DFT results

1. GB in Ru with boundary plane (10-12): LDA (Quantum ESPRESSO, on a learned potential's structure, mesh ang: 45) grain boundary energy per unit area 1.09 J m-2